First-principles data

Within r²SCAN+D3, amorphous Si20Ge8Te72 (remark: a learned potential made the glass) is found to have a formation energy of 0.040 eV/atom.
Interstitial H in amorphous La2Hf2O7 was studied in HSE06 (remark: this method missed its lab check; a learned potential made the glass; only 3 of 6 sites gave a value), where its standard deviation over sites of the vertical level above valence band (charge 0 to +1) equals 0.17 eV.